Calculated properties

According to r2SCAN, In4 O12 Sn3 in #2 has an elastic constant (C45) of -15.3 GPa, an elastic constant (C46) of -7.4 GPa and an elastic constant (C56) of -2.6 GPa.